F-terminated Si(100)-(2×1), one F per dimer atom, etch step F2(g) → F (on a further Si and a further Si) + F (on the site's own Si), with the surface's Si-Si parted (the first reaction of F2 near the Si-Ge back bond of (*Ge)2SiF2; once the site has reacted with 1 F2; Ge in place of three of the site's Si neighbours), lateral cell area of 1.18 nm² | RPBE//r2SCAN+rVV10 (remark: not checked against measurements) | adsorption energy before reaction (negative if bound) 0.16 eV | reaction energy (from the separated reactants to the product) -5.19 eV